With ωB97M-V/SMD//B3LYP-D4, we obtain for Si–N bond cleavage by aqueous HF₂⁻ in the silicon nitride cluster model Si(OH)₃-NHSiH₃ (plus 3 explicit H2O, etchant conc. 1 M, proceeding associatively on a path other than the lowest found) (remark: this method missed its lab check; ωB97M-V's Si-N barriers are far below those from measured etch rates) a ΔG‡ at 25 °C (maximum rise in G from the reactants or any prior minimum) of 63.7 kJ/mol.
Calculations on the aqueous cleavage of the Si-O bond of Si(CH=CH2)(OH)2-OSiH3 (a cluster model of a low-k film or a silane's monolayer) by acid hydrolysis with H3O⁺ (plus 3 explicit H2O, etchant conc. 1 M, proceeding directly with no adduct on a path other than the lowest found) with ωB97M-V/C-PCM//B3LYP-D4 (remark: this method missed its lab check; probably too high, as the hydronium must stay beside the bond) yield a ΔG‡ at 25 °C (maximum rise in G from the reactants or any prior minimum) of 102.9 kJ/mol.
With r2SCAN-D4/SMD//B3LYP-D4, we obtain for the aqueous cleavage of the Si-O bond of Si(NHSiH3)(OSiH3)(OH)-OSiH3 (a cluster model of silicon oxynitride) by H3PO4 (3 further explicit waters, etchant at 1 mol/L, associative path) (remark: this method missed its lab check) a ΔG‡ at 25 °C (maximum rise in G from the reactants or any prior minimum) of 62.3 kJ/mol and a log10 of the Eyring rate constant per bond (s⁻¹) at 25 °C and 1 M etchant of 1.9.
With LC-ωPBE-D3(BJ)/SMD//B3LYP-D4, we obtain for aqueous Si–O hydrolysis (cluster: Si(OSiH₃)₂(OCH₃)-OSiH₃, model for: SiO₂, reagent: H2O, assisting species: H₃PO₄) (plus 3 explicit H2O, etchant conc. 1 M, proceeding associatively on a path other than the lowest found) (remark: this method missed its lab check) a ΔG‡ at 25 °C (maximum rise in G from the reactants or any prior minimum) of 115.8 kJ/mol.
With ωB97M-V/C-PCM//B3LYP-D4, we obtain for the aqueous cleavage of the Sn-O bond of Sn(OH)3-OSn(OH)3 (a cluster model of SnO2) by NH3 (3 further explicit waters, etchant at 1 mol/L, a path on which the metal first binds the new group) (remark: this method missed its lab check; the metal has fewer neighbors than in many solids, so may react far more easily than its film; the metal may hold too few waters; ωB97M-V's barriers on metals are below measured ones; forms with a further bridge, which can be much lower, were left out) a ΔG‡ at 25 °C (maximum rise in G from the reactants or any prior minimum) of 59.5 kJ/mol and a log10 of the Eyring rate constant per bond (s⁻¹) at 25 °C and 1 M etchant of 2.4.
Calculations on Si–Ge bond oxidation by peracetic acid in water (SiH₃–GeH₃ cluster model of SiGe) (oxidation in a single elementary step, 1 molar etchant, 3 more waters included explicitly) with ωB97M-V/C-PCM//B3LYP-D4 (remark: this method missed its lab check; ωB97M-V's barriers for Ge and SiGe are far above those from measured etch rates) yield a ΔG‡ at 25 °C (maximum rise in G from the reactants or any prior minimum) of 129.5 kJ/mol and a log10 of the Eyring rate constant per bond (s⁻¹) at 25 °C and 1 M etchant of -9.9.
Calculations on the breaking of the Si-O bond in a cluster model of SiO₂, SiF₃-OSi(OH)₃, by H₃PO₄ with H₃O⁺ participation in the aqueous phase (3 additional explicit water molecules, 1 M preassociated etchant, associative pathway) with r2SCAN-D4/SMD//B3LYP-D4 (remark: this method missed its lab check) yield a ΔG‡ at 25 °C (maximum rise in G from the reactants or any prior minimum) of 45.7 kJ/mol and a per-bond log10 TST rate (rate in s⁻¹) for 1 M preassociated etchant at T = 25 °C of 4.8.
With r2SCAN-D4/SMD//B3LYP-D4, we obtain for the splitting of SiH₂(OH)-Si(GeH₃)₃ (a cluster standing in for SiGe) at its Si-Si bond by HF in water (plus 3 explicit H2O, etchant conc. 1 M, proceeding associatively on a path other than the lowest found) (remark: this method missed its lab check) a ΔG‡ at 25 °C (maximum rise in G from the reactants or any prior minimum) of 69.8 kJ/mol.
With r2SCAN-D4/SMD//B3LYP-D4, we obtain for Si–Si bond oxidation in SiH₂(OH)-SiH₂SiH₃ (Si cluster model) by aqueous HO₂⁻ (stepwise oxidation mechanism, 3 additional explicit waters, etchant concentration 1 mol/L) (remark: this method missed its lab check) a ΔG‡ at 25 °C (maximum rise in G from the reactants or any prior minimum) of 30.0 kJ/mol and a log10 of the Eyring rate constant per bond (s⁻¹) at 25 °C and 1 M etchant of 7.5.
Calculations on aqueous Ge-Si scission with HF₂⁻ as the etching species (Ge(SiH₃)(OH)₂-SiH₃ cluster for SiGe) (1 further explicit water, etchant at 1 mol/L, associative path) with LC-ωPBE-D3(BJ)/SMD//B3LYP-D4 (remark: this method missed its lab check; rough, as its top isn't a saddle; with so few waters the separated reactants lie too high, so the etchant seems too reactive; ωB97M-V's barriers for Ge and SiGe are far above those from measured etch rates) yield a ΔG‡ at 25 °C (maximum rise in G from the reactants or any prior minimum) of 149.9 kJ/mol and a log10 of the Eyring rate constant per bond (s⁻¹) at 25 °C and 1 M etchant of -13.5.
Calculations on the aqueous Ge(OH)₃-OSi(OH)₃ + HCl reaction (Ge–O cleavage, SiGe oxide cluster model) (3 more waters included explicitly, 1 mol dm⁻³ etchant with its components already associated, proceeds associatively, not by the lowest path found) with r2SCAN-D4/SMD//B3LYP-D4 (remark: this method missed its lab check) yield a ΔG‡ at 25 °C (maximum rise in G from the reactants or any prior minimum) of 25.3 kJ/mol.
With r2SCAN-D4/SMD//B3LYP-D4, we obtain for the cleavage of the Si–N bond of the silicon nitride cluster model Si(NHSiH₃)₂(NH₂)-NHSiH₃ by HF in aqueous solution (plus 3 explicit H2O, etchant conc. 1 M, proceeding associatively on a path other than the lowest found) (remark: this method missed its lab check; ωB97M-V's Si-N barriers are far below those from measured etch rates) a ΔG‡ at 25 °C (maximum rise in G from the reactants or any prior minimum) of 61.3 kJ/mol.